Simulation summary

| Compound | Case | Functional | Shortest hydrogen bond (O-H···N, from the surface's H to the acceptor) [Å] | Largest change in Si-N bond length on adsorption [Å] | Largest change in Si-C bond length on adsorption [Å] |
|---|---|---|---|---|---|
| SiMe3(NHSiMe3) adsorbed on α-cristobalite SiO2(101) with 4.9 single silanols per nm² | non-dissociative adsorption, θ = 0.61 nm⁻² | r2SCAN+rVV10 | 1.75 | 0.035 | -0.011 |